At the PBE+U level, Mg2YVO6 [#63] shows a volume of 14 Å³ per atom.
According to rev-vdW-DF2, ordered MoSe0.5S1.5 [#156] (+0.8% (0001) biaxial strain) has a lattice constant a of 3.225 Å, a lattice constant c of 12.45 Å, a density of 5.433 g/cm³, a mean distance to the nearest neighbour of 2.438 Å, a shortest distance from Mo to its first shell of neighbours of 2.414 Å and a longest distance from Mo to its first shell of neighbours of 2.533 Å.
At the DFT-PBEsol level, PbCaHf2O6 [#123] shows a lowest optical phonon at the zone centre (negative if imaginary) of -198.9 cm⁻¹.
At the DFT-PBE level, ScGa2AlN4 [#111] (+1% (001) biaxial strain) shows a hole mass (harmonic mean over directions) of 1.691 m_e.